HISS gives Sn on Zn's site with added H near the interface of amorphous Al2O3 on amorphous InGaZn4O7 (2.3 Å into the amorphous InGaZn4O7 from interface 1) (remark: one site in one model; its depth differs with its charge; not checked against measurements) a H binding energy with EF at the valence band edge of a-InGaZn4O7 (free-atom reference, positive = bound) of 5.15 eV and a binding energy of H relative to a free H atom (positive if bound), Fermi level at midgap of amorphous InGaZn4O7 of 3.46 eV.

r2SCAN ΔSCF on r2SCAN+rVV10 geometries gives an O atom (bonded to H and O) of intact adsorbed H2O2 on clean Si0.5Ge0.5(100)-p(2×2) with buckled dimers (adsorption density 0.82 nm⁻²) (remark: not checked against measurements; one random arrangement of the alloy; at best metastable, as a reacted form is lower; less sure, as electrons probably drifted into a level that the hole pulls down) an O 1s core-level shift (CLS) referenced to the O with H and O as bonded neighbors in isolated gas-phase H2O2 of -3.58 eV and a final-state (screening) part of the O 1s shift relative to O bonded to H and O in gaseous H2O2 of -5.05 eV.

LAK on r2SCAN geometries gives a Zn atom (bonded to 4 O; 3.07 Å from the defect) at an O vacancy holding one H (charge +1; as H on metal; the missing O was bonded to 4 Zn; nearest metals Zn at 1.7 Å, Zn at 2.0 Å, Zn at 2.2 Å, Zn at 2.7 Å and Zn at 3.2 Å) in amorphous gallium zinc oxide with an atomic Ga:Zn ratio of 1:2 (remark: such values missed their lab check; a learned potential made the glass) an electric quadrupole interaction constant C_Q(⁶⁷Zn) of 34.8 MHz.

r2SCAN+rVV10 predicts that an F atom (bonded to 2 Ga of the surface) of reacted SF6 (split into F3S (with no bond to the surface) and 3 × F (on Ga)) on bare GaAs(110) surface (adsorption density 0.74 nm⁻²) (remark: other products may be lower) has a minimum adsorbate–substrate bond length d(F–Ga) of 1.97 Å, a maximum F–Ga bond distance to the substrate of 2.15 Å and a vertical position with respect to the top non-H surface atom prior to adsorption of -0.9 Å.

HSE06 ΔSCF on r2SCAN geometries gives a Ga atom (neighbours O at 1.80, 1.82, 1.87 and 1.87 Å; nearest metal Zn at 3.03 Å) in amorphous In-Ga-Zn oxide (In:Ga:Zn = 10:1:1) (defect-free, quenched sample 6) (remark: not checked against measurements; a learned potential made the glass) an EB(Ga 2p) − ⟨EB(Ga 2p, defect-free film)⟩ of -0.23 eV.

TASK on r2SCAN+rVV10 geometries gives a shorted capacitor of polar (Pca21) Hf0.5Zr0.5O2 (001) between Ta-ended TaN(111) electrodes (8 cation planes thick, ordered alloy, rock-salt TaN strained to fit the film, abrupt single-domain model, polarization counted from cubic fluorite, with 1/2 O removed and 1/2 N added for each outermost cation at its top interface, at the bottom electrode) (remark: the same calculation in r2SCAN+rVV10 missed its lab check; an electrode reconstructed; a band edge is near the Fermi level in r2SCAN+rVV10, so carriers may spill into the film; electrons in the film probably pin an interface's barrier; includes any change in the interface's bonding) a ΔφBn on switching P from pointing toward the electrode to pointing away from it of -1.00 eV.

ωB97M-V//r2SCAN+rVV10 predicts that the etch step (*N)Si(OH)3 + H2O(g) + NH3(g) → *NH + NH3(g) + Si(OH)4(g) (H2O breaking the last Si-N back bond, with NH3 as the proton's relay; once the site has reacted with 2 H2O) on β-Si3N4(0001) surface with 6.0 NH2 and 6.0 NH groups per nm² (1.50 nm² supercell) (remark: not checked against measurements) has a reaction energy from the separated reactants to the separated products of -0.08 eV.

r2SCAN+rVV10 gives SiMe3(NHSiMe3) adsorbed on chlorinated monoclinic HfO2(-111), with 2.3 terminal Cl and 6.9 bridging Cl per nm² (coverage 0.76 per nm², intact) a surface distortion energy of 0.01 eV, an E(adsorbate in adsorbed geometry) − E(relaxed free adsorbate) of 0.05 eV, an interaction energy of the deformed adsorbate and surface of -0.62 eV and a nonlocal correlation contribution to the adsorption energy (dispersion) of -0.48 eV.

r²SCAN gives a hafnium–calcium defect pair (Hf(Al)–Ca(La)) in rhombohedral lanthanum aluminate (No. 167) (net charge 0 e) (remark: such values missed their lab check) an O 1s BE(defective) − BE(pristine), initial state only, single atom, higher-valued of 2 kinds of site at 3.2 Å from the defect centre of 0.36 eV, an initial-state O 1s ΔBE referenced to the defect-free host (1 atom, distance to defect center 3.3 Å, algebraic minimum over 2 nonequivalent sites at that distance) of -0.16 eV, an O 1s BE(defective) − BE(pristine), initial state only, single atom, higher-valued of 2 kinds of site at 3.3 Å from the defect centre of 0.36 eV, an initial-state O 1s core-level binding energy shift relative to the pristine crystal for an atom 3.4 Å from the defect center of 0.32 eV, an initial-state O 1s core-level binding energy shift relative to the pristine crystal for an atom 3.9 Å from the defect center of -0.14 eV and an initial-state O 1s core-level binding energy shift relative to the pristine crystal for an atom 4.0 Å from the defect center of -0.08 eV.

rev-vdW-DF2 gives the surface reaction CF3C(O)2CC(CF3)O_ads → CF3C(O)CC(CF3)O_ads + O_ads on single-crystal Ir(100) (remark: this method missed its lab check) an energy barrier for the surface reaction from the adsorbed initial state of 0.26 eV.

PBE0-D3(BJ) on r2SCAN+rVV10 geometries gives one CH4 molecule in amorphous GeSe2 (remark: not checked against measurements; a learned potential made the glass; in some cells the gas only turns or shifts at the saddle, or the barrier is only a lower bound for its path, or a lower path may be missing, or counted from a lower form of the glass) a median diffusion barrier over 5 cells (highest point on the lowest-barrier path through the glass, relative to the lowest-energy site) of 1.04 eV.

BEEF-vdW on rescaled rev-vdW-DF2 geometries gives substitutional Sc at a top-layer Ni site of the Ni-terminated δ-Ni2Si(100) surface (cell edges b₀ < a₀ < c₀) (remark: the same calculation in rev-vdW-DF2 missed its lab check on pure metals; the clean slab may be magnetic) a Sc-on-Ni substitutional formation energy E_form with chemical potentials from the elemental solids (Ni ferromagnetic) of -0.84 eV.

r²SCAN predicts that AlMo3 (No. 223) (structure type Cr3Si, tensile axis ∥ [110], other σij = 0) has a lowest normal-mode frequency of a small supercell at tensile strain ε = 17.5% (centre-of-mass translations omitted, negative for an unstable mode) of 2.21 THz.

PBEsol on HSE06 geometries predicts that a hydrogen–silver defect pair (H(i)–Ag(Zn)) in wurtzite zinc oxide (No. 186) (charge +1, spin 1/2, about Cs symmetry, nucleus: H with 1 O at 0.97 Å and 1 Ag at 2.05 Å, part of the defect, 2.05 Å from the atom with the most spin) (remark: sensitive to the k-mesh) has an A_iso(¹H) of -0.06 MHz, an electron–nuclear dipolar coupling A_dip of ¹H (A∥ = A_iso + 2A_dip) of 2.30 MHz and a Voronoi spin population of the atom of -0.003 electrons.

DD-RSH-CAM gives the potassium interstitial (K(i)) in wurtzite cadmium sulfide (remark: a lower state may be missing; this method missed its lab check) a highest stable charge state of 1 e and a lowest stable charge state of 0.00 e.

r2SCAN+rVV10 predicts that a bilayer of boron phosphide on WSSe (Se-W-S from the bottom) midway between AbA Ba and AbA Cb stacking (registry given bottom first, anions in caps, strained to a shared lattice constant a) (remark: not checked against measurements) has an energy vs. the AbA Ba stacking of -4.42 meV per unit cell, a van der Waals gap (distance between facing atomic planes) of 3.515 Å and a dipole potential step (upper vacuum relative to lower vacuum) of -607.0 mV.

HSE06 predicts that a vacancy–scandium defect pair (V(N)–Sc(Al)) in wurtzite aluminum nitride (charge 0, spin 1/2, about Cs symmetry, nucleus: N with 4 Al at 1.89 to 1.92 Å, 3.58 Å from the atom with the most spin, mean of 2 alike) has a p contribution to the site's PAW-sphere spin magnetisation of 0.007 electrons.

r²SCAN gives Re (P63/mmc) (in tension along [2-1-10], other stresses relaxed) (remark: in r2SCAN the structure is unstable, or nearly so, even before it's strained) a transverse strain perpendicular to the loading direction and to [0001] at 1% tensile strain of -0.4 %, a transverse strain perpendicular to the loading direction and to [0001] at 2.5% tensile strain of -1.0 %, a transverse strain perpendicular to the loading direction and to [0001] at 5% tensile strain of -1.9 % and a transverse strain perpendicular to the loading direction and to [0001] at 7.5% tensile strain of -2.9 %.

r2SCAN+rVV10 predicts that single Mo atom on freestanding pristine monolayer 1T-SnS2 (remark: not checked against measurements; assumes that the spin changes freely; a lower state that displaces an atom of the sheet isn't counted) has a through-sheet diffusion barrier from the deepest site of 2.09 eV.

rev-vdW-DF2 predicts that SiH3SiH2 adsorbed on the Br-precovered (6.5 nm⁻²), Si-terminated (112) surface of tetragonal MoSi2 (supercell area of 1.24 nm²) (remark: the surface itself rearranges; the layer rearranges into a higher form than its reference, and a lower one may exist; the layer has a lower arrangement that the search missed) has a shortest bond from adsorbate Si to surface Si of 2.37 Å, a d_max(Si-H) within the adsorbate of 1.50 Å and an intramolecular Si–Si bond length of the adsorbed species of 2.35 Å.

optB88-vdW//rev-vdW-DF2 gives the surface reaction CH3CH2CH3* → CH3CH2CH2* + H* over ZrSi2(021), Si-terminated, axes c < a < b (remark: the same calculation in rev-vdW-DF2 missed its lab check; the barrier may be too low, as DFT didn't follow the whole path) an energy barrier for the surface reaction from the adsorbed initial state of 1.34 eV and a transition-state level on the energy profile, with the gas-phase reactant as zero of 0.97 eV.

PBEsol on r2SCAN+rVV10 geometries gives a free-standing (111) slab of polar orthorhombic (Pca21) ZrO2 with 6 cation layers (polar axis c, with 1 × (OH⁻ added on the positive face and H⁺ added on the negative face), doped with 1 Ti for Zr per 46 Å² cell, dopants in the outermost cation layer at the polarization's negative face) (remark: the same calculation in r2SCAN+rVV10 missed its lab check) a ΔE_seg(Ti) referenced to the slab centre (favourable if < 0) of -0.228 eV per Ti.

r2SCAN with HSE06 band edges predicts that zirconium on the tin site (Zr(Sn)) in inverse spinel zinc orthostannate (No. 91) (chemical potentials referenced to the elemental phases) (remark: not checked against measurements) has a defect formation energy with EF halfway between the VBM and CBM of -4.92 eV and a most stable charge state with the Fermi level at midgap of 0.00 e.

G0W0@ωB97X-D3(BJ)//ωB97X-D3(BJ) predicts that gaseous BMe(OiPr) (name: isopropoxo(methyl)boron) (remark: not checked against measurements) has an ionization energy of occupied level 7, counted from the highest, degenerate levels grouped of 13.9 eV, an ionization energy of occupied level 8, counted from the highest, degenerate levels grouped of 14.1 eV, an ionization energy of occupied level 9, counted from the highest, degenerate levels grouped of 14.2 eV, an ionization energy of occupied level 10, counted from the highest, degenerate levels grouped of 14.3 eV, an ionization energy of occupied level 11, counted from the highest, degenerate levels grouped of 14.6 eV and an ionization energy of occupied level 12, counted from the highest, degenerate levels grouped of 15.4 eV.